a parallel bilayer of CdI2-type ZnCl2 on H-MoTe2 in AbA CaB stacking (sites lettered from the bottom, anions in capitals, strained to a common lattice) was studied in optB86b-vdW (remark: not checked against measurements; sensitive to the choice of valence shells), where its E_rel (reference: AbA BcA stacking) equals 10.38 meV per unit cell and its van der Waals gap (distance between facing atomic planes) equals 3.430 angstrom.